an Y₃Ag₂Al(10-10) slab (space group #164) (d_slab = 13.1 Å) was studied in rev-vdW-DF2, where its vacuum work function equals 3.30 eV.
Within HSE06, a SrRuGa(101) slab (space group #129) (d_slab = 11.3 Å) is found to have a vacuum work function of 3.77 eV.
Within LDA, a TaMo₂Si₆(100) slab (space group #12) (d_slab = 11.8 Å) is found to have a vacuum work function of 5.03 eV.
Within HSE06, a HfPdCu(110) slab (space group #107) (d_slab = 7.1 Å) is found to have a vacuum work function of 4.27 eV.
an ordered Hf₀.₅Ti₀.₅B₂(100) slab (space group #119) (d_slab = 9.5 Å) was studied in SCAN+rVV10, where its vacuum work function equals 4.71 eV.
Within SG4, a (010) film of La5RuSn2 (about 12 Å thick (on the ordered crystal's own axes)) is found to have a vacuum work function of 2.78 eV.
A (100) film of RuCuAl4 (about 12 Å thick, with In for the outermost Al) was studied in TM, where its vacuum work function equals 4.06 eV.
Within LDA, an oP10-iron tetraboride(010) slab (d_slab = 10.5 Å) is found to have a vacuum work function of 6.02 eV.